First-principles data

When Pt$_{3}$TiSi$_{4}$ [Pm] (P = 6 GPa) is calculated with PBEsol, the D(E) averaged from about 0.2 eV below to about 0.2 eV above E$_{F}$ is 0.568 states/eV per atom.